[DFT-PBEsol] InAlNSb in P3m1, #156 (remark: doubtful): mean magnitude of the group velocity on the Fermi surface = 4.003 10⁵ m/s
[GFN1-xTB (tight binding)] Ga4P3As in Pm: mean atomic volume = 22.8 Å^3/atom
[MACE-MPA-0 (machine-learned potential)] Ti₄CN₃ in Pmmm, #47: enthalpy of formation = -1.58 eV atom⁻¹
[DFT-PBEsol] Ca6As2Cl3Br3 in P4mm: D_calc = 3.169 g/cm3, mean nearest-neighbor separation = 2.848 Å, cell parameter a = 5.782 Å, c-axis lattice parameter = 11.54 Å